WS2 with 25% MoS2, doped with 10^16 cm⁻³ Nb, grown at 1025 °C with anion share 1 / VASP (PBEsol with hybrid band edges) / log₁₀ of the free-hole density nh in cm⁻³ 15.69 / log10 dopant solubility [cm^-3] 20.42 / supersaturation of the dopant -1.78 eV
10^16.3 cm⁻³ Na-doped SnSe from growth at 700 °C and anion share 1 / VASP (PBEsol with hybrid band edges) / log₁₀ of the free-hole density nh in cm⁻³ 19.75 / acceptor level measured from the valence-band edge 0.00163 eV / supersaturation of the dopant -0.983 eV